DFT results

- ordered Sr0.5Ca0.5As (P-62m), negative charge carriers (e⁻): HSE06 + SOC Seebeck coefficient at 300 K (doping 1e+18 per cm³) -582 μV/K, Seebeck coefficient at 300 K (doping 1e+19 per cm³) -385 μV/K, Seebeck coefficient at 300 K (doping 1e+20 per cm³) -198 μV/K, Seebeck coefficient at 300 K (doping 1e+21 per cm³) -32 μV/K